DFT results

bare Mo(110), Cl atom (in ClMo; bonded to Mo) of reacted MoCl5 (split into ClMo (on Mo) and 4 × Cl (on Mo)), coverage 0.89 per nm² / r2SCAN on r2SCAN+rVV10 geometries (remark: other products may be lower; a charge-transfer final state, so the main line may lie higher) / Bader charge on core-ionised Cl, counting the hole's positive charge 0.01 e / extra electrons in the adsorbate's Bader volumes with the core hole relative to the ground state (overestimate of charge transfer) 0.89
bare GaN(10-10), Cl atom (in Cl2MoO2; bonded to Mo) of reacted MoO2Cl2 (split into ClMoO2 (on Ga and N) and Cl (on Ga)), coverage 1.01 per nm² / r2SCAN on r2SCAN+rVV10 geometries (remark: other products may be lower) / ground-state q_Bader(Cl) -0.47 e
bare Ir(111), Cl atom (in Cl3Ge; bonded to Ge, and to Ir of the surface; one of 2 alike) of reacted GeCl4 (split into Cl3Ge (on Ir) and Cl (on Ir)), coverage 0.98 per nm² / r2SCAN on r2SCAN+rVV10 geometries (remark: other products may be lower) / ground-state q_Bader(Cl) -0.47 e / Bader charge on core-ionised Cl, counting the hole's positive charge 0.02 e / extra electrons in the adsorbate's Bader volumes with the core hole relative to the ground state (overestimate of charge transfer) 0.65
bare (001) surface of C54-TiSi2, Cl atom (in AlCl3; bonded to Al, and to Ti of the surface; one of 3 alike) of reacted AlCl3 (inserted into a surface bond), at a coverage of 0.64/nm² / r2SCAN on r2SCAN+rVV10 geometries (remark: the thin slab distorts; the surface is metastable, as it has a lower form; other products may be lower) / ground-state q_Bader(Cl) -0.78 e / Bader charge on core-ionised Cl, counting the hole's positive charge -0.09 e / extra electrons in the adsorbate's Bader volumes with the core hole relative to the ground state (overestimate of charge transfer) 0.47 / range (max − min) of Cl 2p3/2 shifts over like atoms in the initial-state approximation 0.15 eV
bare TiN(100), Cl atom (bonded to Si, and to Ti of the surface; Cl-Si 2.47 Å, Cl-surface Ti 2.43 Å; one of 3 alike) of intact adsorbed Si2Cl6, coverage 0.86 per nm² / r2SCAN on r2SCAN+rVV10 geometries (remark: partly dissociated, with a bond stretched by over 18%) / ground-state q_Bader(Cl) -0.67 e / Bader charge on core-ionised Cl, counting the hole's positive charge -0.04 e / extra electrons in the adsorbate's Bader volumes with the core hole relative to the ground state (overestimate of charge transfer) 0.56 / range (max − min) of Cl 2p3/2 shifts over like atoms in the initial-state approximation 0.25 eV
clean (0001) surface of ruthenium, Cl atom (bonded to Al, and to Ru of the surface; one of 2 alike) of intact adsorbed AlCl3, at a coverage of 0.99/nm² / r2SCAN on r2SCAN+rVV10 geometries (remark: at best metastable, as a reacted form is lower) / ground-state q_Bader(Cl) -0.68 e / Bader charge on core-ionised Cl, counting the hole's positive charge -0.09 e / extra electrons in the adsorbate's Bader volumes with the core hole relative to the ground state (overestimate of charge transfer) 0.56
a-InGaZnO4 (6.9 OH/nm²), Cl atom (bonded to Zn, and to Zn of the surface) of intact adsorbed ZnCl2, at a coverage of 0.86/nm² / r2SCAN on r2SCAN+rVV10 geometries (remark: one small patch, and a learned potential made the glass; the surface is metastable, as it has a lower form; a bond of the surface opens) / ground-state q_Bader(Cl) -0.62 e / Bader charge on core-ionised Cl, counting the hole's positive charge 0.06 e / extra electrons in the adsorbate's Bader volumes with the core hole relative to the ground state (overestimate of charge transfer) 0.26
bare AlN(10-10), Cl atom (bonded to Ti, and to Al of the surface; one of 4 alike) of intact adsorbed TiCl4, coverage 1.08 per nm² / r2SCAN on r2SCAN+rVV10 geometries (remark: partly dissociated, with a bond stretched by over 18%) / ground-state q_Bader(Cl) -0.76 e / Bader charge on core-ionised Cl, counting the hole's positive charge -0.03 e / extra electrons in the adsorbate's Bader volumes with the core hole relative to the ground state (overestimate of charge transfer) 0.24 / range (max − min) of Cl 2p3/2 shifts over like atoms in the initial-state approximation 0.20 eV
hydroxylated monoclinic HfO2(-111), with 2.3 terminal OH and 2.3 bridging OH per nm², Cl atom (bonded to Hf of the surface) of reacted SiCl2 (split into ClSi (on Hf and O) and Cl (on Hf)), coverage 0.76 per nm² / r2SCAN on r2SCAN+rVV10 geometries (remark: other products may be lower) / ground-state q_Bader(Cl) -0.71 e / Bader charge on core-ionised Cl, counting the hole's positive charge 0.05 e / extra electrons in the adsorbate's Bader volumes with the core hole relative to the ground state (overestimate of charge transfer) 0.22
hydroxylated m-ZrO2(001) at a bridging OH coverage of 7.5 nm⁻², Cl atom (in Cl3Hf; bonded to Hf, and to Zr of the surface; accepting an H bond from O) of the adsorbed product of the step O-H* + HfCl4 → O-HfCl3* + HCl, at a coverage of 0.93/nm² / r2SCAN on r2SCAN+rVV10 geometries (remark: the product may have lower forms) / ground-state q_Bader(Cl) -0.67 e / Bader charge on core-ionised Cl, counting the hole's positive charge 0.04 e / extra electrons in the adsorbate's Bader volumes with the core hole relative to the ground state (overestimate of charge transfer) 0.20
pristine β-Ga2O3(010), Cl atom (in ClMoO2; bonded to Mo, and to Ga of the surface) of the adsorbed product of the step MoO2Cl2 → MoO2Cl* + Cl*, at a coverage of 0.73/nm² / r2SCAN on r2SCAN+rVV10 geometries (remark: the surface is metastable, as it has a lower form; the product may have lower forms) / ground-state q_Bader(Cl) -0.56 e / Bader charge on core-ionised Cl, counting the hole's positive charge 0.08 e / extra electrons in the adsorbate's Bader volumes with the core hole relative to the ground state (overestimate of charge transfer) 0.34
clean bixbyite In2O3(111) surface, Cl atom (in Cl3Hf; bonded to Hf; Cl-Hf 2.32 Å) of the adsorbed product of the step HfCl4 → HfCl3* + Cl*, at a coverage of 0.56/nm² / r2SCAN on r2SCAN+rVV10 geometries (remark: the product may have lower forms) / ground-state q_Bader(Cl) -0.60 e / Bader charge on core-ionised Cl, counting the hole's positive charge 0.11 e / extra electrons in the adsorbate's Bader volumes with the core hole relative to the ground state (overestimate of charge transfer) 0.21